Q: What does ωB97M-V/SMD//B3LYP-D4 with no outer waters give for the aqueous conversion of [Ti(H2PO2)(OH)3(H2O)2] (distorted octahedral, singlet, ligand bound by 1 O) to [Ti(H2PO2)(OH)3] (tetrahedral, singlet, ligand bound by 1 O) (balanced by liquid water; ligand, in any protonation state: hypophosphite) (remark: not checked against measurements)?
A: The standard-state Gibbs free energy change (25 °C) is 14.9 kJ mol⁻¹.

Q: What does PBE0-D3(BJ)/SMD//B3LYP-D4 with no outer waters give for the aqueous conversion of [ZrF(OH)3(H2O)2] (distorted octahedral, singlet) to [ZrF(OH)3(H2O)3] (pentagonal bipyramidal, singlet) (balanced by liquid water) (remark: not checked against measurements)?
A: The standard-state Gibbs free energy change (25 °C) is 35.3 kJ mol⁻¹.

Task: estimate the ωB97M-V/SMD//B3LYP-D4 with no outer waters result for the aqueous conversion of [VOF(OH)2] (tetrahedral, singlet) to [VO2F(H2O)2] (trigonal bipyramidal, singlet) (balanced by liquid water) (remark: not checked against measurements).
Answer: standard-state Gibbs free energy change (25 °C) 23.4 kJ mol⁻¹

Q: What does ωB97M-V/SMD//B3LYP-D4 with 12 explicit outer waters and a learned potential's vibrations give for the aqueous conversion of [Co(HPO4)(H2O)5]⁺ (octahedral, singlet, ligand bound by 1 phosphoryl O, protonated at phosphoryl O) to [Co(H2PO4)(OH)(H2O)4]⁺ (octahedral, singlet, ligand bound by 1 phosphoryl O, protonated at phosphoryl O ×2) (balanced by liquid water; ligand, in any protonation state: phosphate) (remark: not checked against measurements; unsure by about 10 kJ/mol)?
A: The standard-state Gibbs free energy change (25 °C) is 18.0 kJ mol⁻¹.

Task: estimate the PBE0-D3(BJ)/SMD//B3LYP-D4 with no outer waters result for the aqueous conversion of [InCl4(H2O)2]⁻ (distorted octahedral, singlet) to [InCl4(H2O)]⁻ (trigonal bipyramidal, singlet) (balanced by liquid water) (remark: not checked against measurements).
Answer: standard-state Gibbs free energy change (25 °C) -8.9 kJ mol⁻¹

Task: estimate the ωB97M-V/SMD//B3LYP-D4 with no outer waters result for the aqueous conversion of [In(C7H6N2)(H2O)5]³⁺ (octahedral, singlet, ligand bound by 1 ring N, protonated at ring N) to [In(C7H6N2)(H2O)6]³⁺ (pentagonal bipyramidal, singlet, ligand bound by 1 ring N, protonated at ring N) (balanced by liquid water; ligand, in any protonation state: benzimidazole) (remark: not checked against measurements).
Answer: standard-state Gibbs free energy change (25 °C) 20.1 kJ mol⁻¹

Q: What does PBE0-D3(BJ)/SMD//B3LYP-D4 with no outer waters give for the aqueous conversion of [Ni(CH3S)(H2O)5]⁺ (octahedral, triplet, ligand bound by 1 thiol S) to [Ni(CH3S)(H2O)4]⁺ (trigonal bipyramidal, triplet, ligand bound by 1 thiol S) (balanced by liquid water; ligand, in any protonation state: methanethiolate) (remark: not checked against measurements)?
A: The standard-state Gibbs free energy change (25 °C) is 8.7 kJ mol⁻¹.

Q: What does ωB97M-V/SMD//B3LYP-D4 with no outer waters give for the aqueous conversion of [Zn(C3H6NO3)(H2O)4]⁺ (octahedral, singlet, ligand bound by 1 amine N and 1 carboxyl O, protonated at alcohol O) to [Zn(C3H6NO3)(H2O)3]⁺ (square pyramidal, singlet, ligand bound by 1 amine N and 1 carboxyl O, protonated at alcohol O) (balanced by liquid water; ligand, in any protonation state: L-serinate) (remark: not checked against measurements)?
A: The standard-state Gibbs free energy change (25 °C) is 4.3 kJ mol⁻¹.

Q: What does PBE0-D3(BJ)/SMD//B3LYP-D4 with no outer waters give for the aqueous conversion of [RuOF4(H2O)] (octahedral, triplet) to [RuOF4] (square pyramidal, singlet) (balanced by liquid water) (remark: not checked against measurements)?
A: The standard-state Gibbs free energy change (25 °C) is 12.2 kJ mol⁻¹.

Task: estimate the r2SCAN-D4/SMD//B3LYP-D4 with no outer waters result for the aqueous conversion of [Ni(H3SiO4)2(H2O)4] (octahedral, triplet, ligand bound by 1 O and 1 OH, protonated at O ×5 and coordinated O) to [Ni(H3SiO4)2(H2O)3] (square pyramidal, triplet, ligand bound by 2 O, protonated at O ×6) (balanced by liquid water; ligand, in any protonation state: silicate) (remark: not checked against measurements).
Answer: standard-state Gibbs free energy change (25 °C) 19.5 kJ mol⁻¹

Q: What does PBE0-D3(BJ)/SMD//B3LYP-D4 with no outer waters give for the aqueous conversion of [Ru(C4H4O6)(H2O)3] (octahedral, singlet, ligand bound by 1 alcohol OH and 2 carboxyl O, protonated at alcohol O and coordinated alcohol O) to [Ru(C4H4O6)(H2O)5] (octahedral, singlet, ligand bound by 1 carboxyl O, protonated at alcohol O ×2) (balanced by liquid water; ligand, in any protonation state: L-tartrate) (remark: not checked against measurements)?
A: The standard-state Gibbs free energy change (25 °C) is 3.6 kJ mol⁻¹.

Task: estimate the PBE0-D3(BJ)/SMD//B3LYP-D4 with no outer waters result for the aqueous conversion of [GaF4(H2O)2]⁻ (octahedral, singlet) to [GaF4(H2O)]⁻ (trigonal bipyramidal, singlet) (balanced by liquid water) (remark: not checked against measurements).
Answer: standard-state Gibbs free energy change (25 °C) -10.8 kJ mol⁻¹

Task: estimate the r2SCAN-D4/SMD//B3LYP-D4 with no outer waters result for the aqueous conversion of [Sb(H2SiO4)(OH)2(H2O)]⁻ (seesaw, singlet, ligand bound by 1 O, protonated at O ×2) to [Sb(H3SiO4)(OH)3]⁻ (seesaw, singlet, ligand bound by 1 O, protonated at O ×3) (balanced by liquid water; ligand, in any protonation state: silicate) (remark: not checked against measurements).
Answer: standard-state Gibbs free energy change (25 °C) -7.8 kJ mol⁻¹

Task: estimate the LC-ωPBE-D3(BJ)/SMD//B3LYP-D4 with no outer waters result for the aqueous conversion of [Hf(C5H7O2)(OH)(H2O)4]²⁺ (pentagonal bipyramidal, singlet, ligand bound by 2 carbonyl O) to [Hf(C5H7O2)(OH)(H2O)5]²⁺ (dodecahedral, singlet, ligand bound by 2 carbonyl O) (balanced by liquid water; ligand, in any protonation state: acetylacetonate) (remark: not checked against measurements).
Answer: standard-state Gibbs free energy change (25 °C) 18.1 kJ mol⁻¹

Q: What does r2SCAN-D4/SMD//B3LYP-D4 with no outer waters give for the aqueous conversion of [Pb(C2H2N3)(H2O)3]⁺ (distorted seesaw, singlet, ligand bound by 1 ring N) to [Pb(C2H3N3)(OH)(H2O)]⁺ (trigonal pyramidal, singlet, ligand bound by 1 ring N, protonated at ring N) (balanced by liquid water; ligand, in any protonation state: 1,2,4-triazole) (remark: not checked against measurements)?
A: The standard-state Gibbs free energy change (25 °C) is 7.4 kJ mol⁻¹.

Task: estimate the PBE0-D3(BJ)/SMD//B3LYP-D4 with no outer waters result for the aqueous conversion of [Ce(NH2O)(H2O)6]²⁺ (distorted dodecahedral, doublet, ligand bound by 1 O on N and 1 amine N) to [Ce(NH2OH)(OH)(H2O)6]²⁺ (square antiprismatic, doublet, ligand bound by 1 O on N, protonated at amine N) (balanced by liquid water; ligand, in any protonation state: hydroxylamine) (remark: not checked against measurements).
Answer: standard-state Gibbs free energy change (25 °C) 10.8 kJ mol⁻¹